Calculated properties

hafnium silicate [#141], P substituting for Si neighboring Y substituting for Hf, charge -1, spin 1/2, about C1 symmetry, nucleus: P with 4 O at 1.58 to 1.68 Å, part of the defect and with the most spin by HSE06 (remark: this charge is never the stable one) -> local spin population from Voronoi analysis 0.484 electrons, local s-channel spin population (PAW-sphere projection) 0.127 electrons, p-projected spin magnetization within the atom's PAW sphere 0.169 electrons, integrated d spin density inside the atomic PAW sphere 0.045 electrons
α-cristobalite SiO2(101) with 4.9 single silanols per nm², band of the antisymmetric Hf-O stretch of OH bonded to Hf (mixed with the bend of OH bonded to Hf; one mode per cell) at the reacting site before the step O-Hf(C5H5)(OH)2* + H2O → O-Hf(OH)3* + CpH (earlier: HfCp(NMe2)3 binds at O-H and loses NMe2 as HNMe2, then H2O replaces the grafted group's NMe2 with OH, releasing HNMe2 (twice)), 1.6 nm² cell by rev-vdW-DF2 -> mean internuclear distance r of the bonds taking part in the stretch 1.984 Å
aqueous ligand exchange reaction [TiO(OH)₄]²⁻ + C₉H₇NO → [TiO(C₉H₆NO)(OH)₃]²⁻ + H₂O, ligand, in any protonation state: 8-hydroxyquinolinate by r2SCAN-D4/SMD//B3LYP-D4 with 12 explicit outer waters (remark: not checked against measurements, and ωB97M-V/SMD's mean absolute error on binding constants is 2.5 log units) -> logarithm of the equilibrium constant (log_10 K) at 25 °C 7.9
amorphous oxide of Ga and Zn in the atomic ratio 2:1, O atom (neighbours Ga at 1.76 Å (which has 4 O), Ga at 1.77 Å (4 O); 3.58 Å from the defect) at an O vacancy (charge +2; the missing O was bonded to 3 Ga and 1 Zn; nearest metals Ga at 2.4 Å, Ga at 2.4 Å, Ga at 2.5 Å, Zn at 2.7 Å and Zn at 3.0 Å), 1 eV line broadening, absolute energy scale set by the measured peak of ZnO by LAK with a full core hole on r2SCAN geometries (remark: such values missed their lab check; a learned potential made the glass; includes a lasting rearrangement of the glass) -> oxygen K-edge XAS onset (0.25 Mb cross-section threshold) 531.45 eV, centroid energy of the O K-edge absorption spectrum between 528 and 548 eV 538.51 eV, photon energy of the 1st of 4 absorption maxima at the oxygen K edge 534.2 eV, energy of the 2nd of 4 peaks in the O K-edge XANES 536.8 eV, energy of the 3rd of 4 absorption maxima at the oxygen K edge 538.2 eV, O K-edge XAS peak position (4th of 4 peaks) 546.0 eV
bare ZrO₂(001) (monoclinic, rearranged, 16.8 HF adsorbed per nm²), simulation cell with a 1.07 nm² cross-section parallel to the surface by r2SCAN+rVV10 (remark: a rebuilt layer, which a real surface needn't reach; from a provisional projection) -> mean Zr–O back-bond ICOHP on the unmodified surface (bonds that stay intact, surface Zr later lifted and bonded to 6 added F) -6.80 eV, bond-averaged ICOHP after modification between a lifted surface Zr bound to 6 added F and the O neighbours to which it is still back-bonded -3.15 eV
hexagonal La2O3 [P-3m1], Mn on La's site, charge +1, spin 3/2, about Cs symmetry, nucleus: O with 1 Mn at 1.83 Å and 3 La at 2.54 to 2.61 Å, 1.83 Å from the atom with the most spin by HSE06 (remark: this charge is never the stable one) -> p-projected spin magnetization within the atom's PAW sphere 0.039 electrons
adsorbed titanium atom on freestanding single-layer WSe₂ (2H phase) under a biaxial tensile strain of 2% by rev-vdW-DF2 (remark: such values missed their lab check) -> (2+/+) level relative to the valence band maximum -0.26 eV, (2+/+) level's depth below the conduction band minimum 1.63 eV, (+2/+1) charge transition level relative to the vacuum level -5.67 eV, (+/0) level relative to the valence band maximum -0.53 eV, (+/0) level's depth below the conduction band minimum 1.89 eV, (+1/0) charge transition level relative to the vacuum level -5.93 eV
C on Si's site near the interface of SiO2 on Si(001) (model 3), at a depth of 3.6 Å in the Si from interface 1 by r2SCAN (remark: one site in one model; shallow levels aren't counted) -> stable defect charge state q from VBM to CBM of Si 0.00 e
the reaction CH3CH2OH* → CH3CH2O* + H* on Mo(110) precovered with 3.6 PF3 per nm², 1.12 nm² cell by harmonic transition-state theory on r2SCAN+rVV10//rev-vdW-DF2 (remark: the same calculation in rev-vdW-DF2 missed its lab check on clean surfaces' barriers) -> log10(kf/s⁻¹) at 200 °C 12.1, log10(kf/s⁻¹) at 300 °C 12.3, log10(kf/s⁻¹) at 400 °C 12.5, common logarithm of the rate constant of the back reaction in s⁻¹ per site, at 300 °C and unit coverages -2.3
thermal ALD of CuAl2 on Al/Cu-terminated θ-CuAl2(101) from Cu(hfac)2, then Al(CH3CH(CH2)CH3)3, doses: 10 Pa for 2 s then 100 Pa for 10 s, with 5 s purges, hfac: hexafluoroacetylacetonate by a mean-field microkinetic model on rev-vdW-DF2 (worse than guessing on published processes) (remark: this model missed its lab check; the precursor already loosens a ligand as it lands; the model has no sink for the precursor's carbon, so any that stays limits growth; saturation is unsure, as dense layers rebuild the surface; no growth of CuAl2, with solid AlF3 favoured; that may be false, as this functional puts deposition too far uphill; the co-reactant alone keeps depositing its own metal) -> net Al loading per cycle at T = 100 °C 0.00 atoms/nm², net Cu loading per cycle at T = 100 °C 0.00 atoms/nm²
5-atom Al cluster on the clean TiSi₂ (C54) (001) surface by r2SCAN+rVV10 (remark: the thin slab distorts; the surface is metastable, as it has a lower form; this method missed its lab check; reactions weren't searched for, so a lower one may exist) -> energy of the surface-bond-breaking configuration relative to the lowest-energy intact configuration 1.43 eV
antiferrodistortive strontium titanate, Os substituting for Ti, spin-polarized, total moment 2 μB at charge state +2 and 3 μB at charge state +1 by HISS (remark: depends on the cell's size; may include a distortion of the host itself; such barriers missed their lab check, and real ones can be far lower) -> classical barrier to electron trapping by the defect in charge state +2, from configuration-coordinate curves 0.63 eV, Marcus-theory energy barrier to electron capture, initial charge +2 0.64 eV, Marcus barrier height for hole trapping at the defect with charge +1 0.05 eV